When hexagonal MoScAs2 (#187) (at 7.5 GPa) is calculated with GGA-PBEsol, the a-axis length is 3.606 angstrom, the unit-cell edge length c is 12.13 angstrom, the density is 7.066 g cm⁻³, the mean NN distance is 2.544 angstrom and the average of the 6 shortest interatomic distances from the Mo site is 2.535 angstrom. We ran r²SCAN on trigonal Al2In3BN6 (#156) and found that its a-axis length is 3.249 angstrom, its unit-cell edge length c is 16.09 angstrom, its density is 5.571 g cm⁻³ and its mean NN distance is 1.888 angstrom. When rhombohedral RuBiO3 (#161) (-0.75% uniaxial strain along [0001]) is calculated with GGA-PBE, the a-axis length is 5.805 angstrom, the unit-cell edge length c is 12.64 angstrom, the density is 9.667 g cm⁻³, the mean NN distance is 2.128 angstrom, the minimum distance from O to its nearest neighbors is 2.065 angstrom and the maximum distance from O to its first-shell neighbors is 2.079 angstrom. We ran r²SCAN on trigonal ScLaO3 (#156) (at 1.5 GPa) and found that its a-axis length is 3.688 angstrom, its unit-cell edge length c is 5.822 angstrom, its density is 5.614 g cm⁻³, its mean NN distance is 2.192 angstrom, its minimum distance from La to its nearest neighbors is 2.341 angstrom and its maximum distance from La to its first-shell neighbors is 2.745 angstrom. When ScLaO3 (perovskite, Pnma) at ambient pressure is measured, the density is 5.786 g/cm³ (from unit-cell volume). When tetragonal Ta5Ge3 (#140) (+0.5% biaxial strain in the (001) plane) is calculated with r²SCAN, the a-axis length is 6.664 angstrom, the unit-cell edge length c is 11.98 angstrom, the density is 14.02 g cm⁻³, the mean NN distance is 2.638 angstrom, the minimum distance from Ta to its nearest neighbors is 2.589 angstrom and the maximum distance from Ta to its first-shell neighbors is 3.147 angstrom. Experimentally, unstrained Ta5Ge3 (α, tetragonal, I4/mcm) has a = 6.6, c = 12.01 Å. When rhombohedral ZnScInO4 (#160) is calculated with GGA-PBEsol, the a-axis length is 3.401 angstrom, the unit-cell edge length c is 26.43 angstrom, the density is 5.443 g cm⁻³, the mean NN distance is 2.029 angstrom, the minimum distance from O to its nearest neighbors is 1.963 angstrom and the maximum distance from O to its first-shell neighbors is 2.234 angstrom. We ran GGA-PBEsol on trigonal Cu2SSe (#156) and found that its a-axis length is 3.807 angstrom, its unit-cell edge length c is 16.84 angstrom, its density is 5.615 g cm⁻³, its mean NN distance is 2.270 angstrom, its minimum distance from S to its nearest neighbors is 2.115 angstrom and its maximum distance from S to its first-shell neighbors is 2.296 angstrom. We ran GGA-PBEsol on CdGeP2 (R3m) and found that its a-axis length is 4.011 angstrom, its unit-cell edge length c is 19.64 angstrom, its density is 4.497 g cm⁻³, its mean NN distance is 2.362 angstrom, its minimum distance from Ge to its nearest neighbors is 2.254 angstrom and its maximum distance from Ge to its first-shell neighbors is 2.483 angstrom. When CdGeP2 (chalcopyrite, I-42d) is measured, the density is 4.626 g/cm³ (single crystal, directly measured density).